With rev-vdW-DF2, we obtain for SiH2I2/NiSi(010) (Ni/Si-terminated, axis convention b < a < c) (remark: some starts fell apart, so it may be short-lived) a shortest adsorbate-to-substrate Si–Ni bond distance of 2.23 Å, a shortest adsorbate-to-substrate H–Ni bond distance of 1.62 Å, a shortest adsorbate-to-substrate I–Si bond distance of 2.92 Å, a d_max(I-Si) within the adsorbate of 2.63 Å and a d_max(Si-H) within the adsorbate of 1.71 Å.
Calculations on SiH4* on Ni(111) with rev-vdW-DF2 (remark: some starts fell apart, so it may be short-lived) yield a shortest adsorbate-to-substrate Si–Ni bond distance of 2.21 Å, a shortest adsorbate-to-substrate H–Ni bond distance of 1.54 Å and a d_max(Si-H) within the adsorbate of 1.81 Å.
Calculations on SiCH3 on the Si-terminated (111) surface of NiSi2 with rev-vdW-DF2 yield a shortest adsorbate-to-substrate Si–Ni bond distance of 2.36 Å, a nearest-neighbour distance from adsorbate Si to surface Si of 2.45 Å, a C–H bond distance in the adsorbate of 1.10 Å and a C–Si bond distance in the adsorbate of 1.89 Å.
Calculations on atomic Si adsorbed on Ni-terminated δ-Ni2Si(100) (axes b < a < c) with rev-vdW-DF2 (remark: the surface itself rearranges) yield a shortest adsorbate-to-substrate Si–Ni bond distance of 2.35 Å and a nearest-neighbour distance from adsorbate Si to surface Si of 2.39 Å.
Calculations on SiF2 on an initially clean (110) surface of NiAl (coverage 1.08 per nm², intact) with r2SCAN+rVV10 yield a shortest Si(adsorbate)-Ni(surface) bond length of 2.24 Å and a largest Si-F bond length change, adsorbed minus free molecule of 0.003 Å.